Calculated properties

Crystal; Symmetry; Functional; Result
K2NaAcCl6; P21/c; r2SCAN+rVV10; "E_above_hull 71 meV/atom; E_coh per atom 3.95 eV/atom; density ρ 2.99 g cm⁻³; formation energy per atom including spin-orbit coupling -2.479 eV/atom"
monoclinic Bi2CrO6Sc; P21/c, No. 14; r2SCAN+U; "Sc NQCC (absolute value) 2.80 MHz; highest ν_NQR(Sc) 0.556 MHz; zz component of the Cr electric-field-gradient tensor in its principal axis system 0.38 ×10²¹ V/m²; quadrupole asymmetry parameter for chromium 0.52; Cr NQCC (absolute value) 1.38 MHz; highest ν_NQR(Cr) 0.721 MHz"